Within DFT-r2SCAN, Ca3Pt4Al4 (I-43m) is found to have a magnetization M of 0.0 μB/atom.
Within DFT-r2SCAN, Sn2Ag5Cl9 (I4/mmm) is found to have a calculated density of 4.44 g cm⁻³, a formation energy with respect to competing phases of 86 meV/atom and an atomisation energy per atom of 2.76 eV atom⁻¹.
BaIrPH (P4/nmm) was studied in DFT-r2SCAN, where its calculated density equals 7.84 g cm⁻³, its formation energy with respect to competing phases equals 78 meV/atom and its N(E_F) equals 0.33 per eV per atom.
Ga2Na (Imma) was studied in DFT-r2SCAN, where its volume equals 20 Å³/atom.